NaAlO$_2$ (sodium metaaluminate) (Cm) was studied in DFT-r2SCAN, where its shear modulus equals 46 GPa and its E-modulus equals 118 GPa. Ho$_2$NaRbO$_4$ (P$\bar{6}$m2) was studied in DFT-PBEsol, where its volumetric mass density equals 6.82 g/cm^3. Ag$_4$CsSb$_2$ (R$\bar{3}$m) was studied in r2SCAN+rVV10, where its net magnetic moment μ equals 0.00 μB per atom. InZn$_2$Li$_4$SbS$_8$ (P222) was studied in r2SCAN+rVV10, where its net magnetic moment μ equals 0.00 μB per atom. Sn$_8$AuNi (C222) was studied in DFT-r2SCAN, where its incompressibility equals 61 GPa. The (110) surface of GaZn$_2$CuTe$_4$ (Pmn2$_1$) was studied in DFT-r2SCAN, where its E$_{surf}$ equals 0.26 J m-2. Within r2SCAN+U, a neutral missing Mn atom in MnV$_2$P$_2$O$_8$ (P2$_1$/c) (Mn-rich growth conditions) is found to have an energy of formation of 1.58 eV. RhB (rhodium monoboride) (P6$_3$/mmc) was studied in DFT-r2SCAN, where its shear modulus equals 114 GPa and its E-modulus equals 304 GPa.